Computed values

| crystal | symmetry | case | functional | remark | result |
|---|---|---|---|---|---|
| Ga3PBi2 | Imm2 | (100) facet, 8.5 Å film | PET-OMAD-S (machine-learned potential) | - | γ_surf 0.41 J/m2 |
| W2S3Se | P3m1 | neutral interstitial oxygen atom (O_{i}), 24-atom cell | PBE+D3(BJ) | - | maximum host-atom displacement Δr_max 1.414 Å |
| CuPt-ordered GaAlAs2 | - | neutral arsenic vacancy (V_{As}) (next to 1 Al and 3 Ga), 64-atom cell | HSE06@PBE | doubtful: the moment doesn't fit the electron count, so bands are partly filled on this k-mesh | total spin moment ms of the cell 0.864 μ_B; largest atomic spin magnetic moment 0.056 μ_B |
| TaWAs2 | Pmm2 | - | TPSS | - | near-Fermi-level density of states (DOS, window half-width ≈ 0.4 eV) 0.396 states/eV per atom |
| NbO | Pm-3m | bismuth incorporated on the niobium sublattice (Bi_{Nb}), 1 in 12 | PBEsol | - | substitutional energy 4.53 eV |
| InGaN2 | Pmc21 | - | PBE | - | hole effective mass (harmonic mean over directions) 0.143 m_0 |
| Hf2Nb3WN6 | P3m1 | neutral W-on-Hf antisite (site 1 of 2), 48-atom cell, from the pure elements | r2SCAN+D3(BJ) | doubtful: it includes the strain energy of another functional's geometry | E_f 2.96 eV |
| W4MoN5 | P-6m2 | neutral molybdenum vacancy (V_{Mo}), 40-atom cell, from the pure elements | rev-vdW-DF2 | doubtful: it includes the strain energy of another functional's geometry | E_f -0.88 eV |